Calculated properties

A neutral vacancy on the zirconium sublattice in orthorhombic ZrSi2 (zirconium disilicide) [Fddd, #70] (36-site supercell, μ_Si at the Si-rich limit) was studied in GGA-PBE, where its formation enthalpy equals 2.79 eV.
Within GGA-PBEsol, wurtzite indium(III) arsenide (10-10) [P63mc, #186] (7.5-Å-thick slab) is found to have an ionization potential of 4.93 eV. Experimentally, InAs (F-43m) has an ionisation energy of 5.3 eV (photoemission threshold).
Within MACE-MPA-0 (machine-learned potential), orthorhombic TiIrO4 (100) [Cmmm, #65] (12.8-Å-thick slab) is found to have a surface energy σ of 1.04 J m-2.
C14 Laves phase NbFe2 (10-10) (4.1-Å-thick slab) was studied in DFT-LDA, where its work function Φ equals 4.10 eV.
Within GGA-PBEsol, orthorhombic WMo (100) [Cmmm, #65] (7.9-Å-thick slab) (remark: doubtful: it includes the strain energy of another functional's geometry) is found to have a surface energy σ of 4.09 J m-2.
Within r²SCAN+rVV10, the (010) surface of LiCoF4 [P21/c] (9.6 Å film) (remark: not the ground state) is found to have a max. atomic spin moment ms of 3.052 μB.
Within MACE-MPA-0 (machine-learned potential), a zinc substitutional in gamma-nickel (1 out of 27) is found to have a ΔE_sub of -0.40 eV.
Within DFT-LDA, H substituting for N in delta′-Ti2N [I41/amd] (1 in 10) (remark: doubtful: it includes the strain energy of another functional's geometry) is found to have a ΔE_sub of 4.40 eV.
Within GGA-PBE, trigonal ZrTaCN [P3m1, #156] is found to have a formation energy per atom of -1.07 eV/atom.
A slab cut parallel to the (001) plane of IrCoSi2 (approximately 9 Å thick, with Pt on the outermost Ir sites) was studied in WC, where its work function Φ equals 4.91 eV.
WC-type niobium mononitride [P-6m2, #187] (+0.75% biaxial strain in the (0001) plane) was studied in GGA-PBEsol, where its unit-cell edge length a equals 2.956 Å and its unit cell dimension c equals 2.848 Å. Experiment gives unstrained NbN (WC type, P-6m2) a = 2.95, c = 2.772 Å (N-deficient, NbN0.80-NbN0.90).
Within rev-vdW-DF2, a 2D sheet of orthorhombic Mo2SeTe3 [Pmn21, #31] (1-layer) is found to have a formation energy per atom of -0.24 eV/atom.
The (11-20) surface of wurtzite CuCl [P63mc] (7.4 Å film) was studied in RPBE, where its conduction band minimum below the vacuum level equals 3.34 eV.
A 2D sheet of trigonal HfSSe [P3m1, #156] (1-layer) was studied in GLLB-SC, where its theoretical band gap equals 1.55 eV.
zincblende magnesium selenide (110) (4.2-Å-thick slab) was studied in r²SCAN, where its surface energy σ equals 0.47 J m-2.
Within PET-OMat-S (machine-learned potential), cubic Sr3AsBr3 [Pm-3m, #221] is found to have an average volume per atom of 35.6 Å³/atom.
Cd substituting for Al (site 3 of 4) in Al4Se3S [P3m1] (1 in 16) was studied in PET-OMat-S+D3(BJ) (machine-learned potential), where its ΔE_sub equals 1.16 eV.
Within GGA-PBE, the (0001) surface of ilmenite-type MnNiO3 [R-3] (18.2 Å film) (remark: not the ground state; doubtful) is found to have a max. atomic spin moment ms of 2.555 μB.
Within GGA-PBEsol, γ-titanium monoaluminide (110) [P4/mmm, #123] (9.9-Å-thick slab) is found to have a density of states N(E) averaged over approximately EF ± 0.2 eV of 0.886 states/eV per atom.
Within r²SCAN, the (100) surface of ThOSe [P4/nmm] (10.0 Å film) is found to have a surface energy σ of 1.14 J m-2.
Within PBE+D3(BJ), Bi substituting for Sn (site 3 of 3) in Sn3SSe5 [P3m1] (1 in 12) (remark: doubtful: the moment doesn't fit the electron count, so bands are partly filled on this k-mesh) is found to have a total magnetic moment per cell of 0.555 μB and a max. atomic spin moment ms of 0.043 μB.
tetragonal TaNb2C3 (001) [I4/mmm, #139] (13.5-Å-thick slab) was studied in r²SCAN (remark: doubtful: it includes the strain energy of another functional's geometry), where its surface energy σ equals 1.50 J m-2.
The (10-10) surface plane of hexagonal MgS (magnesium sulphide) [P63mc, #186] (10.4-Å-thick slab) was studied in r²SCAN (remark: doubtful: it includes the strain energy of another functional's geometry), where its surface energy σ equals 0.76 J m-2.
Within GGA-PBEsol, a gallium atom occupying an iridium lattice site in tetragonal IrO2 (iridium dioxide) [P42/mnm, #136] (1 out of 8) is found to have a unit-cell edge length a of 4.485 Å, a unit cell dimension c of 3.145 Å, an average distance from the dopant site to its 6 nearest neighbors of 1.972 Å and a relative change in volume per atom of -0.594 %.